Computed values

crystal	symmetry	method	atomic volume [A^3/atom]
Ba2P7I	P21/m	r2SCAN+rVV10	26.5